DFT results

At the vdW-DF-cx level, FeIrO4 [I41md] shows a density of states within about 0.4 eV of the Fermi level of 0.546 states/eV per atom and a largest spin moment on one atom of 1.057 μB.
According to rMS-RPBEl, the (001) surface of ScHfAg [Pnma] (6.0 Å film) (remark: doubtful: it includes the strain energy of another functional's geometry) has a surface energy of 2.03 J/m².
According to HSE06, tetragonal ordered Hf2Ge0.5Si0.5 [P4/mcc] has a density of states within about 0.4 eV of the Fermi level of 0.302 states/eV per atom.
According to PBEsol, trigonal Rb2LiVBr6 [P-3m1] has a density of states within about 0.4 eV of the Fermi level of 0.394 states/eV per atom, a spin polarisation near the Fermi level of 100 % and a largest spin moment on one atom of 1.865 μB.
According to OFR2, Ta substituting for Mo in VMoO5 [P4/n] (1 in 4) (remark: doubtful: it includes the strain energy of another functional's geometry) has a substitution energy of -2.41 eV.
At the r2SCAN level, a (001) thin film of TiGa2 (~12 Å thick, outermost Ga replaced by Ge) shows a work function of 3.97 eV.
At the optB88-vdW level, the (100) surface of Ni7Zn3 [C2/m] (12.4 Å film) shows a work function of 4.13 eV.
According to HISS, the (010) facet of monoclinic ordered GaP0.2As0.4Sb0.4 [Cm] (8.2 Å thick film) has an electron affinity of 3.78 eV.
At the r2SCAN+D3(BJ)-ATM level, a neutral Se vacancy defect (v_Se) (next to 4 Pd) in tetragonal Pd5CuSe8 [I-4m2] (28-atom supercell, referenced to the pure elements) (remark: doubtful: it includes the strain energy of another functional's geometry) shows a formation energy of 1.63 eV.
At the EAM (force field) level, Co4NiPd3 [P-6m2] shows an elastic constant C44 of 44.10 GPa, a highest zone-centre vibration of the computed cell of 271.6 cm⁻¹, an energy of mixing from CoNi and CoPd in the P-6m2 structure of 13.64 meV/atom, a Poisson's ratio (Hill average) of 0.359, a longitudinal speed of sound in a polycrystal of 4.849 km/s and a transverse speed of sound in a polycrystal of 2.274 km/s.
According to r2SCAN, the (110) facet of tetragonal ordered PdIn0.5Al0.5 [P4/mmm] (4.3 Å thick film) has a calculated band gap of 0.00 eV.
According to SCAN, orthorhombic Ru4Al3Ge3 [Cmmm] (remark: doubtful: it includes the strain energy of another functional's geometry) has an energy of mixing from Ru2Al3 and Ru2Ge3 in the I4/mmm structure of -47.67 meV/atom.
According to r2SCAN, a (100) thin film of Hf2Te (~8 Å thick, outermost Hf replaced by Ti) has a magnetic moment of 0.45 μB per atom.
At the SevenNet-0 (machine-learned potential) level, monoclinic ordered LaFeSi1.25Ge0.75 [Cm] shows a bulk modulus of 93 GPa.
According to r2SCAN+D3(BJ), tetragonal Ga2Te5 (digallium pentatelluride) [I4/m] has a hole mass (harmonic mean over directions) of 0.423 m_e.
According to mBEEF, tetragonal B5N4P [I-4] has a calculated smallest direct gap of 4.130 eV.